DFT results

Ag₃Zn₂ in No. 43 by r²SCAN → average Ag Bader charge -0.19 e, average Zn Bader charge 0.29 e
YTiP in No. 62 by r²SCAN → average Y Bader charge 1.48 e, average Ti Bader charge 0.65 e, average P Bader charge -2.13 e
U₂Rh₃Si₅ in No. 72 by r²SCAN → average U Bader charge 1.59 e, average Rh Bader charge -1.22 e, average Si Bader charge 0.10 e
YHfCoAs₂ in No. 186 by r²SCAN → average Y Bader charge 1.72 e, average Hf Bader charge 1.67 e, average Co Bader charge -0.54 e, average As Bader charge -1.43 e
NaGe2N3 in Cmc21 by r²SCAN → average Na Bader charge 0.85 e, average Ge Bader charge 2.12 e, average N Bader charge -1.70 e
CaYPt₂ in No. 38 by r²SCAN → average Ca Bader charge 1.38 e, average Y Bader charge 1.77 e, average Pt Bader charge -1.57 e
Sc₆MoO₁₂ in No. 148 by r²SCAN → average Sc Bader charge 2.11 e, average Mo Bader charge 2.92 e, average O Bader charge -1.30 e
Cu₂ZnIn₂S₅ in No. 8 by r²SCAN → average Cu Bader charge 0.53 e, average Zn Bader charge 0.95 e, average In Bader charge 1.31 e, average S Bader charge -0.92 e
Gd₃Sb₅O₁₂ in No. 217 by r²SCAN → average Gd Bader charge 2.21 e, average Sb Bader charge 1.90 e, average O Bader charge -1.34 e
Fr₂KTlCl₆ in No. 225 by r²SCAN+rVV10 → average Fr Bader charge 0.90 e, average K Bader charge 0.84 e, average Tl Bader charge 1.42 e, average Cl Bader charge -0.68 e
Y2CrO6 in I-42m by r²SCAN → average Y Bader charge 2.27 e, average Cr Bader charge 2.21 e, average O Bader charge -1.12 e
Sr₁₀Bi₄O₃ in No. 139 by r²SCAN+rVV10 → average Sr Bader charge 1.33 e, average Bi Bader charge -2.15 e, average O Bader charge -1.55 e
La₂YbPdPt₂Sn₃ in No. 38 by r²SCAN → average La Bader charge 1.50 e, average Yb Bader charge 1.46 e, average Pd Bader charge -0.99 e, average Pt Bader charge -1.57 e, average Sn Bader charge -0.11 e
Sc₃Pt₃Al₈ in No. 12 by r²SCAN → average Sc Bader charge 1.53 e, average Pt Bader charge -3.83 e, average Al Bader charge 0.86 e
Nb₉MoO₂₅ in No. 5 by r²SCAN+U → average Nb Bader charge 2.87 e, average Mo Bader charge 2.81 e, average O Bader charge -1.14 e
Sr₃MgSi₂O₈ in No. 15 by r²SCAN → average Sr Bader charge 1.64 e, average Mg Bader charge 1.77 e, average Si Bader charge 3.29 e, average O Bader charge -1.66 e
BaSm₂Sc₂O₇ in No. 136 by r²SCAN → average Ba Bader charge 1.54 e, average Sm Bader charge 2.16 e, average Sc Bader charge 2.06 e, average O Bader charge -1.42 e
Ca₂GaSi₂ in No. 12 by r²SCAN → average Ca Bader charge 1.35 e, average Ga Bader charge -0.62 e, average Si Bader charge -1.04 e
Y₂NiCu₂ in No. 12 by r²SCAN → average Y Bader charge 1.58 e, average Ni Bader charge -1.04 e, average Cu Bader charge -1.06 e
TiVCrFe in No. 99 by r²SCAN → average Ti Bader charge 1.09 e, average V Bader charge 0.60 e, average Cr Bader charge -0.63 e, average Fe Bader charge -1.07 e
V₂ZnAl in No. 123 by r²SCAN → average V Bader charge 0.41 e, average Zn Bader charge -0.59 e, average Al Bader charge -0.22 e
BaSrZnTe₃ in No. 62 by r²SCAN+rVV10 → average Ba Bader charge 1.41 e, average Sr Bader charge 1.50 e, average Zn Bader charge 0.56 e, average Te Bader charge -1.16 e
Ca₄RhPd₂ in No. 166 by r²SCAN → average Ca Bader charge 1.28 e, average Rh Bader charge -1.53 e, average Pd Bader charge -1.80 e
BaCaSn₆ in No. 187 by r²SCAN → average Ba Bader charge 1.18 e, average Ca Bader charge 1.41 e, average Sn Bader charge -0.43 e